Computed values

| Compound | Symmetry | Case | Functional | Remark | Result |
|---|---|---|---|---|---|
| trinickel aluminide | Pm$\bar{3}$m, No. 221 | Cl interstitial migration | RPBE + harmonic transition-state theory on rescaled r2SCAN geometries and vibrations | not checked against measurements; run without spin, though r2SCAN would give the crystal moments; the small cell strains the interstitial, raising its energy; the small cell strains the saddle, raising its energy; most of the impurity would be trapped at vacancies, so a measured diffusivity would be lower | common logarithm of the diffusion constant in m² s⁻¹ at 100 °C -20.0; common logarithm of the diffusion constant in m² s⁻¹ at 400 °C -14.1; common logarithm of the diffusion constant in m² s⁻¹ at 800 °C -11.4; activation energy for diffusion from the Arrhenius slope at 400 °C 0.97 eV; base-10 logarithm of the Arrhenius prefactor for diffusion in m²/s at 400 °C -6.8 |
| cobalt aluminide | Pm$\bar{3}$m, No. 221 | F interstitial migration | r2SCAN+rVV10 + harmonic transition-state theory on rescaled r2SCAN geometries and vibrations | not checked against measurements; run without spin, though r2SCAN would give the crystal moments; most of the impurity would be trapped at vacancies, so a measured diffusivity would be lower | common logarithm of the diffusion constant in m² s⁻¹ at 100 °C -10.0; common logarithm of the diffusion constant in m² s⁻¹ at 400 °C -8.7; common logarithm of the diffusion constant in m² s⁻¹ at 800 °C -8.0; activation energy for diffusion from the Arrhenius slope at 400 °C 0.23 eV; base-10 logarithm of the Arrhenius prefactor for diffusion in m²/s at 400 °C -6.9 |
| ruthenium | P6$_3$/mmc, No. 194 | P interstitial migration, slowest axis, ∥ (001) plane | r2SCAN + harmonic transition-state theory | not checked against measurements; the small cell strains the interstitial, raising its energy; the small cell strains the saddle, raising its energy; most of the impurity would be trapped at vacancies, so a measured diffusivity would be lower | common logarithm of the diffusion constant in m² s⁻¹ at 100 °C -19.8; common logarithm of the diffusion constant in m² s⁻¹ at 400 °C -13.7; common logarithm of the diffusion constant in m² s⁻¹ at 800 °C -10.8; activation energy for diffusion from the Arrhenius slope at 400 °C 1.01 eV; base-10 logarithm of the Arrhenius prefactor for diffusion in m²/s at 400 °C -6.1 |
| Pt | Fm-3m | Cl migration by the interstitial mechanism | PBEsol + harmonic transition-state theory on rescaled r2SCAN geometries and vibrations | not checked against measurements; run without spin, though r2SCAN would give the crystal moments; the small cell strains the interstitial, raising its energy; the small cell strains the saddle, raising its energy; most of the impurity would be trapped at vacancies, so a measured diffusivity would be lower | common logarithm of the diffusion constant in m² s⁻¹ at 100 °C -19.0; common logarithm of the diffusion constant in m² s⁻¹ at 400 °C -13.4; common logarithm of the diffusion constant in m² s⁻¹ at 800 °C -10.7; activation energy for diffusion from the Arrhenius slope at 400 °C 0.95 eV; base-10 logarithm of the Arrhenius prefactor for diffusion in m²/s at 400 °C -6.3 |
| iridium monosilicide | Pnma, No. 62 | C interstitial migration, along [001], the fastest diffusion direction | r2SCAN + harmonic transition-state theory | not checked against measurements | common logarithm of the diffusion constant in m² s⁻¹ at 100 °C -27.2; common logarithm of the diffusion constant in m² s⁻¹ at 400 °C -17.7; common logarithm of the diffusion constant in m² s⁻¹ at 800 °C -13.3; activation energy for diffusion from the Arrhenius slope at 400 °C 1.57 eV; base-10 logarithm of the Arrhenius prefactor for diffusion in m²/s at 400 °C -5.9 |
| dititanium nitride | P4$_2$/mnm, No. 136 | H interstitial migration, parallel to [001] (direction of maximum diffusivity), quantum tunneling not included | RPBE + harmonic transition-state theory on rescaled r2SCAN geometries and vibrations | not checked against measurements; rough, as the barrier is comparable to kT | common logarithm of the diffusion constant in m² s⁻¹ at 100 °C -7.0; common logarithm of the diffusion constant in m² s⁻¹ at 400 °C -6.7; common logarithm of the diffusion constant in m² s⁻¹ at 800 °C -6.5; activation energy for diffusion from the Arrhenius slope at 400 °C 0.07 eV; base-10 logarithm of the Arrhenius prefactor for diffusion in m²/s at 400 °C -6.2 |
| Rh | Fm-3m | He migration by the interstitial mechanism | r2SCAN + harmonic transition-state theory | not checked against measurements; rough, as the barrier is comparable to kT; most of the impurity would be trapped at vacancies, so a measured diffusivity would be lower | common logarithm of the diffusion constant in m² s⁻¹ at 100 °C -9.3; common logarithm of the diffusion constant in m² s⁻¹ at 400 °C -8.5; common logarithm of the diffusion constant in m² s⁻¹ at 800 °C -8.1; activation energy for diffusion from the Arrhenius slope at 400 °C 0.14 eV; base-10 logarithm of the Arrhenius prefactor for diffusion in m²/s at 400 °C -7.4 |
| copper | Fm$\bar{3}$m, No. 225 | B interstitial migration | PBEsol + harmonic transition-state theory on rescaled r2SCAN geometries and vibrations | the same calculation in r2SCAN missed its lab check on diffusivities; most of the impurity would be trapped at vacancies, so a measured diffusivity would be lower | common logarithm of the diffusion constant in m² s⁻¹ at 100 °C -18.6; common logarithm of the diffusion constant in m² s⁻¹ at 400 °C -12.8; common logarithm of the diffusion constant in m² s⁻¹ at 800 °C -10.2; activation energy for diffusion from the Arrhenius slope at 400 °C 0.96 eV; base-10 logarithm of the Arrhenius prefactor for diffusion in m²/s at 400 °C -5.6 |
| Ti | P63/mmc | H migration by the interstitial mechanism, no tunneling, in the fastest direction, nearly isotropic | r2SCAN+rVV10 + harmonic transition-state theory on rescaled r2SCAN geometries and vibrations | the same calculation in r2SCAN missed its lab check on activation energies | common logarithm of the diffusion constant in m² s⁻¹ at 100 °C -14.2; common logarithm of the diffusion constant in m² s⁻¹ at 400 °C -10.5; common logarithm of the diffusion constant in m² s⁻¹ at 800 °C -8.9; activation energy for diffusion from the Arrhenius slope at 400 °C 0.60 eV; base-10 logarithm of the Arrhenius prefactor for diffusion in m²/s at 400 °C -6.1 |
| titanium disilicide | Cmcm, No. 63 | O interstitial migration, direction of minimum diffusion coefficient: [010] | RPBE + harmonic transition-state theory on rescaled r2SCAN geometries and vibrations | not checked against measurements; most of the impurity would be trapped at vacancies, so a measured diffusivity would be lower; reaching this path from the most stable site may cost more | common logarithm of the diffusion constant in m² s⁻¹ at 100 °C -18.3; common logarithm of the diffusion constant in m² s⁻¹ at 400 °C -12.7; common logarithm of the diffusion constant in m² s⁻¹ at 800 °C -10.2; activation energy for diffusion from the Arrhenius slope at 400 °C 0.92 eV; base-10 logarithm of the Arrhenius prefactor for diffusion in m²/s at 400 °C -5.9 |
| iron | Im$\bar{3}$m, No. 229 | C interstitial migration, ferromagnetic state | PBEsol + harmonic transition-state theory on rescaled RPBE geometries and vibrations | the same calculation in RPBE missed its lab check on diffusivities | common logarithm of the diffusion constant in m² s⁻¹ at 100 °C -17.8; common logarithm of the diffusion constant in m² s⁻¹ at 400 °C -12.9; common logarithm of the diffusion constant in m² s⁻¹ at 800 °C -10.6; activation energy for diffusion from the Arrhenius slope at 400 °C 0.81 eV; base-10 logarithm of the Arrhenius prefactor for diffusion in m²/s at 400 °C -6.8 |
| added chlorine atom in amorphous Ti$_{42}$Si$_8$N$_{50}$ | - | average over simulation cells, without tunneling correction | RPBE + harmonic transition-state theory on rescaled r2SCAN geometries and vibrations | not checked against measurements; a most stable site has a host atom moved to another place, and a lower one may have been missed; the glass itself settled at a site, which makes this unsure; a site's energy may be too low, if the glass itself settled; the glass itself settled at a saddle, which makes this unsure; mostly host atoms move at a saddle, so the prefactor is poor; for H in metallic glasses such barriers are mostly above the measured ones; a learned potential made the glass; may be off by several orders of magnitude | decadic logarithm of the 25 °C diffusion constant in m²/s -64.2; decadic logarithm of the 100 °C diffusion constant in m²/s -52.7; decadic logarithm of the 400 °C diffusion constant in m²/s -32.3 |
| cobalt | P6$_3$/mmc, No. 194 | B interstitial migration, ferromagnetic, in the fastest direction, within the (001) plane | PBEsol + harmonic transition-state theory on rescaled RPBE geometries and vibrations | the same calculation in RPBE missed its lab check on diffusivities | common logarithm of the diffusion constant in m² s⁻¹ at 100 °C -19.1; common logarithm of the diffusion constant in m² s⁻¹ at 400 °C -13.1; common logarithm of the diffusion constant in m² s⁻¹ at 800 °C -10.4; activation energy for diffusion from the Arrhenius slope at 400 °C 0.99 eV; base-10 logarithm of the Arrhenius prefactor for diffusion in m²/s at 400 °C -5.7 |
| added oxygen atom in amorphous Ti$_{42}$Si$_8$N$_{50}$ | - | average over simulation cells, without tunneling correction | RPBE + harmonic transition-state theory on rescaled r2SCAN geometries and vibrations | not checked against measurements; a saddle's energy may be too low, if the glass itself settled; for H in metallic glasses such barriers are mostly above the measured ones; a learned potential made the glass; may be off by several orders of magnitude | decadic logarithm of the 25 °C diffusion constant in m²/s -49.0; decadic logarithm of the 100 °C diffusion constant in m²/s -40.5; decadic logarithm of the 400 °C diffusion constant in m²/s -25.3 |
| added fluorine atom in amorphous Ru$_{50}$Ta$_{50}$ | - | average over simulation cells, without tunneling correction | PBEsol + harmonic transition-state theory on rescaled r2SCAN geometries and vibrations | not checked against measurements; a saddle's energy may be too low, if the glass itself settled; for H in metallic glasses such barriers are mostly above the measured ones; a learned potential made the glass; may be off by several orders of magnitude | decadic logarithm of the 25 °C diffusion constant in m²/s -34.8; decadic logarithm of the 100 °C diffusion constant in m²/s -29.1; decadic logarithm of the 400 °C diffusion constant in m²/s -19.1 |
| iridium | Fm$\bar{3}$m, No. 225 | B interstitial migration | r2SCAN+rVV10 + harmonic transition-state theory on rescaled r2SCAN geometries and vibrations | the same calculation in r2SCAN missed its lab check on diffusivities | common logarithm of the diffusion constant in m² s⁻¹ at 100 °C -38.5; common logarithm of the diffusion constant in m² s⁻¹ at 400 °C -24.0; common logarithm of the diffusion constant in m² s⁻¹ at 800 °C -17.3; activation energy for diffusion from the Arrhenius slope at 400 °C 2.41 eV; base-10 logarithm of the Arrhenius prefactor for diffusion in m²/s at 400 °C -6.0 |
| titanium aluminide | P4/mmm, No. 123 | B interstitial migration, slowest axis, ∥ (001) plane | r2SCAN + harmonic transition-state theory | not checked against measurements; run without spin, though r2SCAN would give the crystal moments | common logarithm of the diffusion constant in m² s⁻¹ at 100 °C -35.6; common logarithm of the diffusion constant in m² s⁻¹ at 400 °C -22.2; common logarithm of the diffusion constant in m² s⁻¹ at 800 °C -15.9; activation energy for diffusion from the Arrhenius slope at 400 °C 2.24 eV; base-10 logarithm of the Arrhenius prefactor for diffusion in m²/s at 400 °C -5.4 |
| added fluorine atom in amorphous TaN | - | average over simulation cells, without tunneling correction | r2SCAN + harmonic transition-state theory | not checked against measurements; an unconverged hop may be higher; leaves out a cell with no converged saddle; for H in metallic glasses such barriers are mostly above the measured ones; a learned potential made the glass; may be off by several orders of magnitude | decadic logarithm of the 25 °C diffusion constant in m²/s -55.7; decadic logarithm of the 100 °C diffusion constant in m²/s -45.8; decadic logarithm of the 400 °C diffusion constant in m²/s -28.4 |
| CuAl2 | I4/mcm | B migration by the interstitial mechanism, in the fastest direction, along [001] | r2SCAN + harmonic transition-state theory | not checked against measurements | common logarithm of the diffusion constant in m² s⁻¹ at 100 °C -10.9; common logarithm of the diffusion constant in m² s⁻¹ at 400 °C -9.1; common logarithm of the diffusion constant in m² s⁻¹ at 800 °C -8.2; activation energy for diffusion from the Arrhenius slope at 400 °C 0.30 eV; base-10 logarithm of the Arrhenius prefactor for diffusion in m²/s at 400 °C -6.8 |
| titanium trialuminide | I4/mmm, No. 139 | H interstitial migration, over-barrier hopping only, along the fastest axis, (001) in-plane | r2SCAN + harmonic transition-state theory | not checked against measurements | common logarithm of the diffusion constant in m² s⁻¹ at 100 °C -12.2; common logarithm of the diffusion constant in m² s⁻¹ at 400 °C -9.4; common logarithm of the diffusion constant in m² s⁻¹ at 800 °C -8.3; activation energy for diffusion from the Arrhenius slope at 400 °C 0.44 eV; base-10 logarithm of the Arrhenius prefactor for diffusion in m²/s at 400 °C -6.1 |
| zirconium nitride | Fm$\bar{3}$m, No. 225 | F interstitial migration | r2SCAN+rVV10 + harmonic transition-state theory on rescaled r2SCAN geometries and vibrations | not checked against measurements | common logarithm of the diffusion constant in m² s⁻¹ at 100 °C -31.1; common logarithm of the diffusion constant in m² s⁻¹ at 400 °C -20.0; common logarithm of the diffusion constant in m² s⁻¹ at 800 °C -14.8; activation energy for diffusion from the Arrhenius slope at 400 °C 1.84 eV; base-10 logarithm of the Arrhenius prefactor for diffusion in m²/s at 400 °C -6.2 |
| added hydrogen atom in amorphous Ti$_{35}$Al$_{15}$N$_{50}$ | - | average over simulation cells, without tunneling correction | r2SCAN + harmonic transition-state theory | not checked against measurements; one hop may have a higher saddle; for H in metallic glasses such barriers are mostly above the measured ones; a learned potential made the glass; may be off by several orders of magnitude | decadic logarithm of the 25 °C diffusion constant in m²/s -40.6; decadic logarithm of the 100 °C diffusion constant in m²/s -33.7; decadic logarithm of the 400 °C diffusion constant in m²/s -21.5 |
| WN | Pm-3m | F migration by the interstitial mechanism, at rest F takes a site of N and pushes that atom out | r2SCAN+rVV10 + harmonic transition-state theory on rescaled r2SCAN geometries and vibrations | not checked against measurements; the lowest interstitial has a host atom off its site, which may take a high barrier to reach; in the undisturbed crystal it would dissolve less, bind to vacancies much more strongly and perhaps move faster; a lower path may have been missed; most of the impurity would be trapped at vacancies, so a measured diffusivity would be lower; reaching this path from the most stable site may cost more | common logarithm of the diffusion constant in m² s⁻¹ at 100 °C -70.8; common logarithm of the diffusion constant in m² s⁻¹ at 400 °C -42.4; common logarithm of the diffusion constant in m² s⁻¹ at 800 °C -29.3; activation energy for diffusion from the Arrhenius slope at 400 °C 4.71 eV; base-10 logarithm of the Arrhenius prefactor for diffusion in m²/s at 400 °C -7.2 |
| molybdenum mononitride | Pnma, No. 62 | H interstitial migration, parallel to [010] (direction of maximum diffusivity), quantum tunneling not included | r2SCAN + harmonic transition-state theory | not checked against measurements; most of the impurity would be trapped at vacancies, so a measured diffusivity would be lower | common logarithm of the diffusion constant in m² s⁻¹ at 100 °C -13.5; common logarithm of the diffusion constant in m² s⁻¹ at 400 °C -10.1; common logarithm of the diffusion constant in m² s⁻¹ at 800 °C -8.6; activation energy for diffusion from the Arrhenius slope at 400 °C 0.55 eV; base-10 logarithm of the Arrhenius prefactor for diffusion in m²/s at 400 °C -5.9 |
| added fluorine atom in amorphous Ta$_4$N$_5$ | - | average over simulation cells, without tunneling correction | PBEsol + harmonic transition-state theory on rescaled r2SCAN geometries and vibrations | not checked against measurements; a most stable site has a host atom moved to another place, and a lower one may have been missed; an unconverged hop may be higher; for H in metallic glasses such barriers are mostly above the measured ones; a learned potential made the glass; may be off by several orders of magnitude | decadic logarithm of the 25 °C diffusion constant in m²/s -57.0; decadic logarithm of the 100 °C diffusion constant in m²/s -46.9; decadic logarithm of the 400 °C diffusion constant in m²/s -29.0 |
| titanium monosilicide | Pnma, No. 62 | C interstitial migration, along [010], the fastest diffusion direction | r2SCAN + harmonic transition-state theory | not checked against measurements; reaching this path from the most stable site may cost more | common logarithm of the diffusion constant in m² s⁻¹ at 100 °C -26.9; common logarithm of the diffusion constant in m² s⁻¹ at 400 °C -17.9; common logarithm of the diffusion constant in m² s⁻¹ at 800 °C -13.7; activation energy for diffusion from the Arrhenius slope at 400 °C 1.50 eV; base-10 logarithm of the Arrhenius prefactor for diffusion in m²/s at 400 °C -6.7 |
| platinum dialuminide | Fm$\bar{3}$m, No. 225 | F interstitial migration | r2SCAN + harmonic transition-state theory | not checked against measurements; a lower, broken-up form of the interstitial isn't counted; one hop wasn't confirmed by a DFT saddle, so a barrier may be higher; in at least one functional the barrier is too small to resolve | common logarithm of the diffusion constant in m² s⁻¹ at 100 °C -11.2; common logarithm of the diffusion constant in m² s⁻¹ at 400 °C -9.5; common logarithm of the diffusion constant in m² s⁻¹ at 800 °C -8.7; activation energy for diffusion from the Arrhenius slope at 400 °C 0.29 eV; base-10 logarithm of the Arrhenius prefactor for diffusion in m²/s at 400 °C -7.3 |
| nickel monosilicide | Pnma, No. 62 | P interstitial migration, at rest P takes a site of Ni and pushes that atom out, in the slowest direction, along [001] | PBEsol + harmonic transition-state theory on rescaled r2SCAN geometries and vibrations | not checked against measurements; one saddle of the network is mostly a move of host atoms, with an assumed prefactor; most of the impurity would be trapped at vacancies, so a measured diffusivity would be lower; reaching this path from the most stable site may cost more | common logarithm of the diffusion constant in m² s⁻¹ at 100 °C -30.1; common logarithm of the diffusion constant in m² s⁻¹ at 400 °C -19.5; common logarithm of the diffusion constant in m² s⁻¹ at 800 °C -14.6; activation energy for diffusion from the Arrhenius slope at 400 °C 1.76 eV; base-10 logarithm of the Arrhenius prefactor for diffusion in m²/s at 400 °C -6.3 |
| OsAl | Pm$\bar{3}$m, No. 221 | N interstitial migration | r2SCAN+rVV10 + harmonic transition-state theory on rescaled r2SCAN geometries and vibrations | not checked against measurements | common logarithm of the diffusion constant in m² s⁻¹ at 100 °C -32.2; common logarithm of the diffusion constant in m² s⁻¹ at 400 °C -20.5; common logarithm of the diffusion constant in m² s⁻¹ at 800 °C -15.1; activation energy for diffusion from the Arrhenius slope at 400 °C 1.95 eV; base-10 logarithm of the Arrhenius prefactor for diffusion in m²/s at 400 °C -5.9 |
| tungsten | Im$\bar{3}$m, No. 229 | N interstitial migration | PBEsol + harmonic transition-state theory on rescaled r2SCAN geometries and vibrations | the same calculation in r2SCAN missed its lab check on diffusivities | common logarithm of the diffusion constant in m² s⁻¹ at 100 °C -17.4; common logarithm of the diffusion constant in m² s⁻¹ at 400 °C -12.7; common logarithm of the diffusion constant in m² s⁻¹ at 800 °C -10.5; activation energy for diffusion from the Arrhenius slope at 400 °C 0.78 eV; base-10 logarithm of the Arrhenius prefactor for diffusion in m²/s at 400 °C -6.9 |
| an extra Cl atom in amorphous Ti35Si22N43 | - | mean over cells, no tunneling | RPBE + harmonic transition-state theory on rescaled r2SCAN geometries and vibrations | not checked against measurements; a most stable site has a host atom moved to another place, and a lower one may have been missed; mostly host atoms move at a saddle, so the prefactor is poor; the glass itself settled at a site, which makes this unsure; the chain of hops may not join up in DFT; for H in metallic glasses such barriers are mostly above the measured ones; a learned potential made the glass; may be off by several orders of magnitude | decadic logarithm of the 25 °C diffusion constant in m²/s -65.3; decadic logarithm of the 100 °C diffusion constant in m²/s -53.6; decadic logarithm of the 400 °C diffusion constant in m²/s -32.8 |
| added fluorine atom in amorphous Ti$_{35}$Si$_{22}$N$_{43}$ | - | average over simulation cells, without tunneling correction | r2SCAN + harmonic transition-state theory | not checked against measurements; the glass itself settled at a site, which makes this unsure; for H in metallic glasses such barriers are mostly above the measured ones; a learned potential made the glass; may be off by several orders of magnitude | decadic logarithm of the 25 °C diffusion constant in m²/s -49.6; decadic logarithm of the 100 °C diffusion constant in m²/s -41.0; decadic logarithm of the 400 °C diffusion constant in m²/s -25.7 |